hydrogen interstitial near the interface of nitrided SiO2 on polar 4H-SiC surfaces, 1.2 Å into the amorphous SiO2 from interface 2, the C face, (000-1), of 4H-SiC against nitrided SiO2, bonded to 1 N at charge +1, bonded to 1 O at charge -1
functional: r2SCAN
remark: one site in one model; shallow levels aren't counted; the H stays a proton, with its electrons on the stack's own atoms; its depth differs with its charge
q(E_F = E_VBM), 4H-SiC: 1 e
stable charge state for E_F at the 4H-SiC conduction band minimum: -1 e